Simulation summary

- N at the Σ9 (114)[1-10] symmetric tilt grain boundary in bcc W, interstitial solute, N/A = 2.35 nm⁻²: r²SCAN minimum N-W distance 2.05 angstrom, net Bader charge of the N solute atom -1.55 e, normal expansion relative to the clean grain boundary 0.10 angstrom